{"formula": "the aqueous conversion of [TaO(C6H5O7)(OH)2]²⁻ (distorted octahedral, singlet, ligand bound by 1 alcohol O and 2 carboxyl O, protonated at carboxyl O) to [Ta(C6H4O7)(OH)3(H2O)]²⁻ (pentagonal bipyramidal, singlet, ligand bound by 1 alcohol O and 2 carboxyl O)", "case": "balanced by liquid water; ligand, in any protonation state: citrate", "xc": "LC-ωPBE-D3(BJ)/SMD//B3LYP-D4 with no outer waters", "remark": "not checked against measurements", "standard Gibbs free energy change at 25 °C [kJ mol⁻¹]": 34.9}
{"formula": "the aqueous conversion of [Mo(C2H5O7P2)(OH)(H2O)3]⁻ (octahedral, quartet, ligand bound by 2 phosphoryl O, protonated at alcohol O and phosphoryl O) to [Mo(C2H4O7P2)(H2O)4]⁻ (octahedral, quartet, ligand bound by 2 phosphoryl O, protonated at alcohol O)", "case": "balanced by liquid water; ligand, in any protonation state: 1-hydroxyethane-1,1-diphosphonate", "xc": "r2SCAN-D4/SMD//B3LYP-D4 with no outer waters", "remark": "not checked against measurements", "standard Gibbs free energy change at 25 °C [kJ mol⁻¹]": 5.4}